Computed values

Cu2ZnSnS4 in Pmn21 | DFT-HSE06 | κ$_{ph}$ at 300 K along the most thermally conductive direction, from the BTE at the HSE06 level: 9.21 W/m·K